At the HISS level, HfZr2TaS8 (C2/m, #12) shows a DOS within ~0.4 eV of EF of 0.218 states/eV per atom.
At the DFT-PBEsol level, Te(P) in CaRuFeP2 (I-4m2, #119) (substitution level 1/10) shows a DOS within ~0.4 eV of EF of 0.444 states/eV per atom.
According to MS2, Si3Te4 (C2/m, #12) has a DOS within ~0.4 eV of EF of 0.323 states/eV per atom.
According to DFT-PBEsol, neutral v(Pd) (site 2 of 4) in MgHf2Pd9 (P4/mmm, #123) (24-atom simulation cell) has a DOS within ~0.4 eV of EF of 0.496 states/eV per atom.
According to vdW-DF-cx, ordered Hf0.5Ti0.5Zn (Fm-3m, #225) has a DOS within ~0.4 eV of EF of 0.628 states/eV per atom.
According to hybrid DFT (HSE06), neutral v(Zn) (site 1 of 3) in ZrRh3Zn2 (P-3m1, #164) (36-atom simulation cell) has a DOS within ~0.4 eV of EF of 0.316 states/eV per atom.
According to DFT (r2SCAN), WPd9Zn2 (P4/mmm, #123) has a DOS within ~0.4 eV of EF of 0.635 states/eV per atom.
At the hybrid DFT (HSE06) level, Nb(Ti) (next to 8 Rh and 4 Ti) in Ti3IrRh2 (P4/mmm, #123) (substitution level 1/12) shows a DOS within ~0.4 eV of EF of 0.639 states/eV per atom.
At the GFN1-xTB (tight binding) level, As substituting for S (site 2 of 3) in NbW3S3Se5 (Pm) (1 in 6) shows a DOS within ~0.4 eV of EF of 0.596 states/eV per atom.
At the hybrid DFT (HSE06) level, LaAg3Al2 (P6/mmm, #191) shows a DOS within ~0.4 eV of EF of 0.458 states/eV per atom.
At the BEEF-vdW level, neutral v(Ge) in SrCoRuGe2 (I-4m2, #119) (25-atom simulation cell) shows a DOS within ~0.4 eV of EF of 0.605 states/eV per atom.
According to r²SCAN-L, neutral Se(Ga) in ZrGaSe (P4/nmm, #129) (24-atom simulation cell) has a DOS within ~0.4 eV of EF of 0.311 states/eV per atom.
According to DFT-PBEsol, Cd substituting for Sc in Sc2C (P-3m1) (1 in 18) has a DOS within ~0.4 eV of EF of 0.753 states/eV per atom.
At the SOGGA11 level, neutral v(Mn) in Mn2AgSnSe4 (I-42m, #121) (32-atom simulation cell) shows a DOS within ~0.4 eV of EF of 0.310 states/eV per atom, a spin polarization around the Fermi energy of -8.52 %, a total magnetization of the cell of 3.818 μB and a largest local magnetic moment (spin contribution) of 4.088 μB.
At the DFT (LDA) level, TaSn2S3TeSe2 (Cm) (remark: doubtful: the average over energy may be far from the value at the Fermi level itself, and can even change the other way) shows a DOS within ~0.4 eV of EF of 0.377 states/eV per atom.
At the DFT (r2SCAN) level, Ba6Os2N6O (R-3) shows a DOS within ~0.4 eV of EF of 0.330 states/eV per atom, a spin polarization around the Fermi energy of 65.12 % and a largest local magnetic moment (spin contribution) of 0.460 μB.
According to DFT (r2SCAN), Ta4GaTeSe3S4 (R3m, #160) has a DOS within ~0.4 eV of EF of 0.277 states/eV per atom.
At the hybrid DFT (HSE06) level, Li substituting for Pt in fluorite-type PtAl2 (Fm-3m) (1 in 16) shows a DOS within ~0.4 eV of EF of 0.313 states/eV per atom.
At the HISS level, Nb3WV2C6 (Pm, #6) shows a DOS within ~0.4 eV of EF of 0.324 states/eV per atom.
At the PBEsol+D3(BJ) level, Ba4AgIn (P4/mmm, #123) shows a DOS within ~0.4 eV of EF of 1.059 states/eV per atom.
According to hybrid DFT (HSE06), neutral v(O) in Sc2NO (R-3m, #166) (28-atom simulation cell) has a DOS within ~0.4 eV of EF of 0.225 states/eV per atom.
According to hybrid DFT (HSE06), Mn3Co2Te6 (R-3) has a DOS within ~0.4 eV of EF of 0.292 states/eV per atom, a spin polarization around the Fermi energy of 76.31 % and a largest local magnetic moment (spin contribution) of 4.470 μB.
According to HSE06+D3(BJ), neutral v(Se) (site 4 of 5) in SnPt4Se10 (P-3m1, #164) (45-atom simulation cell) has a DOS within ~0.4 eV of EF of 0.142 states/eV per atom.
According to hybrid DFT (HSE06), neutral v(Pd) in PdCu (R-3m, #166) (32-atom simulation cell) has a DOS within ~0.4 eV of EF of 0.292 states/eV per atom.